DFT results

Ag5Hg2 (R-3m) | optB86b-vdW | ΔEf: 0.06 eV atom⁻¹
Zn2NiO4 (P4_122) | the study of doping limits (r2SCAN, against HSE06's band edges) | E_pin(p-type) − E_VBM: 1.37 eV | E_CBM − E_pin for n-type doping: -0.06 eV | min(n-type doping limit below CBM, p-type doping limit above VBM): -0.06 eV
KLiCe2O5 (I4/mcm) | r2SCAN meta-GGA | magnetic moment: 0.00 μB per atom
GaSnTaO6 (P42nm) | r2SCAN meta-GGA | Fröhlich polaron coupling constant αe of conduction-band electrons: 1.96 | Eb of the large electron polaron: 161.6 meV | electron large-polaron effective mass: 1.012 mₑ | Fröhlich polaron coupling constant αh of valence-band holes: 2.93 | Fröhlich polaron binding energy for holes: 246.6 meV | Fröhlich polaron mass for holes: 3.083 mₑ
La3Cu3Sn2Se2 (I213), elements: metals | r2SCAN meta-GGA | minimum anti-site pair energy: 3.22 eV
MnClF (Pmmn) | HSE06 hybrid DFT | calculated Eg: 4.93 eV
Ga2MoO6 (P42/mnm), (110) surface | r2SCAN meta-GGA | surface energy: 0.57 J m⁻²
RbTaO3 (Pm-3m) | r2SCAN meta-GGA | shear modulus of elasticity: 138 GPa | elastic modulus (E): 339 GPa
Ca12Ga8Al3Si12AsN36(010) surface (P1) | r2SCAN meta-GGA | surface energy: 1.33 J m⁻²
Ge2MoN4 (P-6m2) | HSE06 hybrid DFT | calculated Eg: 1.25 eV
Mg14Ge17N32 (P1) | r2SCAN meta-GGA | volume: 11.9 A^3/atom
L21 Ni2HfAl | r2SCAN meta-GGA | calculated Eg: 0.00 eV [expt.: band gap = 0 eV (Heusler, a metal, no gap)]